the Au2Ag (0 1 0) surface [Immm] (thickness t = 6.1 Å) was studied in DFT (LDA), where its density of states within about 0.2 eV of the Fermi level equals 0.312 states/eV per atom.